First-principles data

Formula	Space group	Case	Theory	Remark	Result
triclinic MgV3O6	No. 1	(2-11) surface plane	r2SCAN+U	-	adsorption energy of H2O on a metal or metalloid ion -1.28 eV; adsorption energy of NH3 on a metal or metalloid ion -1.18 eV; adsorption energy of H2O on a metal or metalloid ion less that of NH3 -0.10 eV
ErCoSi	Pnma	(101) surface	RPBE	on (101), next to Co, Er and Si	energy of N2's fragments side by side in RPBE -0.85 eV
chalcopyrite MgSiN2	-	-	r²SCAN	-	energy of formation -1.34 eV/atom
Fe3B4	Immm	(112) surface	r²SCAN	-	surface energy 1.90 J/m2